First-principles data

DFT-r2SCAN predicts that hexagonal RbK₅AsBi [P6̄m2, No. 187] has an excess enthalpy over a mechanical mixture of P6̄m2 K₆AsBi and P6̄m2 Rb₆AsBi of 19.31 meV atom⁻¹.